{"formula": "In2HfCl2Br4", "sg": "C2/m, monoclinic", "case": "(110) surface, 11.7 Å film", "xc": "DFT (PBEsol)", "ionization potential [eV]": 6.07}
{"formula": "CsRbHOCl", "sg": "Cm", "case": "(010) surface, 12.9 Å film", "xc": "WC", "ionization potential [eV]": 3.27}
{"formula": "Ca2MgO3", "sg": "P-3m1, trigonal", "case": "(11-20) surface, 9.7 Å film", "xc": "TASK", "ionization potential [eV]": 3.58}
{"formula": "ThNF", "sg": "R-3m", "case": "(10-10) surface, 5.7 Å film", "xc": "DFT (PBEsol)", "ionization potential [eV]": 3.75}
{"formula": "Cs2TlSb", "sg": "Imm2, orthorhombic", "case": "(100) surface, 9.2 Å film", "xc": "r2SCAN+D3(BJ)-ATM+SOC", "ionization potential [eV]": 1.86}
{"formula": "ScAgTe2", "sg": "P-421m, tetragonal", "case": "(101) surface, 15.1 Å film", "xc": "HSE06 hybrid DFT", "ionization potential [eV]": 5.44}
{"formula": "silver tetrachloroaurate", "case": "neutral Cl-on-Au antisite defect in a sheet, 36-atom cell", "xc": "DFT (PBEsol)", "ionization potential [eV]": 6.62}
{"formula": "Ca2Ti3O8", "sg": "C2/m", "case": "(110) surface, 15.7 Å film", "xc": "r2SCAN meta-GGA", "ionization potential [eV]": 6.32}
{"formula": "BaSrCdPBi", "sg": "Cmc21, orthorhombic", "case": "(110) surface, 13.3 Å film", "xc": "rMS-RPBEl", "ionization potential [eV]": 2.51}
{"formula": "bismuth oxide", "sg": "Pbcn, orthorhombic", "case": "(010) surface, 7.8 Å film", "xc": "r2SCAN meta-GGA", "ionization potential [eV]": 5.01}
{"formula": "NaAsS2", "sg": "C2/c, monoclinic", "case": "(001) surface, 11.0 Å film", "xc": "HSE06 hybrid DFT", "ionization potential [eV]": 5.61}
{"formula": "KPbBi", "sg": "P63mc, hexagonal", "case": "(10-10) surface, 4.0 Å film", "xc": "r2SCAN meta-GGA", "ionization potential [eV]": 4.15}